Task: estimate the r2SCAN+rVV10 result for an inhibitor layer of FC6H4NH2 (bound by FC6H4NH2 + OH* → C6H5NF* + H2O) on OH-terminated amorphous SiO2 (4.1 OH nm⁻²) (1.45 nm² cell, 0.7 molecules per nm²) (remark: one patch of a glass that a learned potential made; the slab has a lower form; this layer may not form).
Answer: mean N-Si bond length to the surface 1.70 Å, mean Q_Bader of a molecule's largest adsorbed fragment -0.78 e and supercell dipole moment change from the uninhibited surface, positive when the positive end points to the vacuum 0.16 e Å